First-principles data

1. rhombohedral Li2CaZr2N4 [R-3m]: r2SCAN density 4.68 g/cm³, energy above competing phases 0 meV/atom, cohesive energy 5.48 eV/atom
2. rhombohedral CaGa2Sb2 [R-3m]: r2SCAN+rVV10 net moment 0.00 μB per atom